First-principles data

Compound & Symmetry & Functional & Calculated electronic band gap [eV] \\
\hline
Mg$_{3}$MoO$_{6}$ & R3, #146 & DFT (PBEsol) & 2.48 \\